CsNaMoCl6 (space group P312) by HSE → calculated band gap 1.51 eV